First-principles data

c-In₂O₃, Siᵢ, defects of charge +4 at 1×10²⁰ cm⁻³, 300 K, single-mode relaxation time approximation, no scattering by free electrons or holes; r²SCAN + T-matrix and Boltzmann transport (remark: this method missed its lab check on dopants that give free carriers; the defect's scattering is probably a little low); phonon frequency (below which 50% of the heat is carried) 1.2 THz; phonon mean free path (below which 50% of the heat is carried) 160 nm